compound & space group & case & method & remark & result \\
\hline
SnPt5Mg & P4/mmm & - & r²SCAN & - & lattice constant a 3.923 Å; lattice constant c 7.745 Å \\
anti-bixbyite magnesium nitride & - & germanium atom occupying a nitrogen lattice site (Ge_{N}) (site 2 of 2), 1/16 substitution & r²SCAN & - & substitution energy 5.41 eV \\
PtRh4Mg5 & P4/mmm & (110) surface, 4.4 Å thin film & r²SCAN & - & density of states within about 0.2 eV of the Fermi level 1.264 states/eV per atom \\
SbH4Br & P4/nmm & - & vdW-DF3-opt2 & - & formation energy 0.04 eV/atom \\
SnPb4S4Se & Imm2 & - & HSE06 & - & lattice constant a 4.225 Å; lattice constant b 5.991 Å; lattice constant c 21.16 Å; density 7.162 g/cm³; mean distance to the nearest neighbour 2.949 Å; shortest distance between two atoms 2.899 Å \\
ordered In0.5Ga0.5Se & P-1 & - & r²SCAN & - & calculated band gap 0.69 eV \\
Hf2In5 & - & (100) film, about 10 Å thick, with Tl for the outermost In & PBEsol & - & density of states within about 0.2 eV of the Fermi level 0.736 states/eV per atom \\
Sr2SnO4 & Cmce & Rh substituting for Sn, 1 in 4 & HSE06 & - & lattice constant a 5.674 Å; lattice constant b 12.43 Å; lattice constant c 5.765 Å; mean distance from the doped site to its 6 nearest neighbours 1.991 Å; change in volume per atom -1.906 % \\
thallium hexafluoroantimonate (TlSbF6) & C2/m & (100) surface, 3.8 Å thin film & PBEsol & - & mean distance to the nearest neighbour 2.008 Å; distance between the film's outermost nuclei 3.587 Å; shortest distance between two atoms 1.885 Å \\
InNi2Zr2 & Cmmm & - & SevenNet-l3i5 (machine-learned potential) & - & volume 17.9 Å³/atom \\
SrIn2P2 & R-3m & - & PBEsol & - & lowest optical phonon at the zone centre (negative if imaginary) 61.64 cm⁻¹ \\
Mg2Ga2Al3 & C2/m & (010) surface, 10.1 Å film & HSE06 & - & work function 4.31 eV \\
Mo3S2SeTe3 & Cm & sheet, N = 2 layers & r2SCAN+rVV10 & doubtful & ionization potential 5.54 eV \\
Pt12InSn3 & P4/mmm & Al substituting for Pt (site 1 of 5), 1 in 24 & r2SCAN+rVV10 & - & density of states within about 0.4 eV of the Fermi level 0.266 states/eV per atom \\
In3Ag2Au3 & C2/m & magnesium atom occupying an indium lattice site (Mg_{In}) (next to 4 Ag and 6 Au), 1/9 substitution & HSE06 & - & density of states within about 0.4 eV of the Fermi level 0.251 states/eV per atom \\
dihafnium silicide (Hf2Si) & I4/mcm & sodium atom occupying a silicon lattice site (Na_{Si}), 1/8 substitution & PET-OMat-S (machine-learned potential) & - & substitution energy 5.16 eV \\